According to PBEsol on HSE06 geometries, substitutional Ru on the Ti site in rutile TiO2 (P4_2/mnm) (charge +1, spin 3/2, about D2h symmetry, nucleus: Ti with 6 O at 1.90 to 2.00 Å, 3.01 Å from the atom with the most spin, mean of 2 alike) (remark: hardly checked against measurements for such a metal) has a ⁴⁷Ti isotropic hyperfine coupling constant of -3.92 MHz and a ⁴⁷Ti anisotropic hyperfine coupling b (A∥ = a + 2b) of -0.52 MHz. According to HSE, the Mg-vacancy pair (Mg_{Ti}–Vac_{O}) in tetragonal TiSrO3 (charge +1, spin 1/2, on the O site with 4 Sr and 2 Ti at a mean 2.49 Å, about C1 symmetry, nucleus: Ti with 5 O at 1.76 to 1.95 Å, 1.94 Å from the atom with the most spin) (remark: this charge is never the stable one; some of the distortion may be the host's own) has a ⁴⁷Ti isotropic hyperfine coupling constant of 5.65 MHz, a ⁴⁷Ti anisotropic hyperfine coupling b (A∥ = a + 2b) of -0.12 MHz, a nuclear quadrupole coupling constant CQ of ⁴⁷Ti of 45.2 MHz, a η of 0.10, a site spin magnetisation (Voronoi-cell integration) of -0.040 electrons and a s-orbital spin population in the atom's PAW sphere of -0.002 electrons. According to r²SCAN on HSE06 geometries, substitutional Ti on the Hf site in polar orthorhombic HfO2 (Pca2_1) (charge +1, spin 1/2, about C1 symmetry, nucleus: Ti with 7 O at 1.89 to 2.26 Å, part of the defect, 2.14 Å from the atom with the most spin) (remark: transition-metal guests' couplings missed their lab check; a lower, rearranged state exists; much of the isotropic part may be the PAW potential's error; the electron may be partly the host's own; the orbital term is left out, and may be large; in a test radical the isotropic part was over 25% off the all-electron value) has a ⁴⁷Ti isotropic hyperfine coupling constant of 5.35 MHz. According to HSE, the N-Ti pair (N_{O}–Ti_{Mg}) in rocksalt MgO (charge 0, spin 1/2, about C4v symmetry, nucleus: Ti with 1 N at 1.89 Å and 5 O at 2.13 to 2.20 Å, part of the defect and with the most spin) (remark: transition-metal guests' couplings missed their lab check; much of the isotropic part may be the PAW potential's error; the orbital term is left out, and may be large) has a ⁴⁷Ti isotropic hyperfine coupling constant of 49.4 MHz. According to r²SCAN on HSE06 geometries, the N-Ti pair (N_{O}–Ti_{Hf}) in ZrHfO4 (Pc) (polar orthorhombic phase, Hf and Zr in alternate (001) planes, charge 0, spin 1/2, on the O site with 2 Hf and 1 Zr at a mean 2.11 Å, about C1 symmetry, nucleus: Ti with 1 N at 1.94 Å and 6 O at 2.02 to 2.32 Å, part of the defect, 1.94 Å from the atom with the most spin) (remark: transition-metal guests' couplings missed their lab check; this charge is never the stable one; in a test radical the isotropic part was over 25% off the all-electron value) has a ⁴⁷Ti isotropic hyperfine coupling constant of 6.75 MHz and a ⁴⁷Ti anisotropic hyperfine coupling b (A∥ = a + 2b) of -0.37 MHz.